DFT results

formula & space group & system & method & remark & substitution energy [eV] \\
\hline
RhNi3Al4 & P4/mmm & Cu substituting for Ni (site 1 of 2), 1 in 12 & r2SCAN+rVV10 & - & 0.82 \\
Si & Ia-3 & Rh substituting for Si, 1 in 64 & DFT (PBEsol) & doubtful & -0.66 \\
ScInO3 & R3 & Sn substituting for In (site 1 of 2), 1 in 8 & SCAN+rVV10 & doubtful: it includes the strain energy of another functional's geometry & 1.61 \\
TiSn$_2$S$_2$Se$_4$ & P-3m1, trigonal & $\mathrm{I_{Se}}$ center (next to 3 Ti), 1 out of 16 & SevenNet-0+D3(BJ) (machine-learned potential) & - & -0.32 \\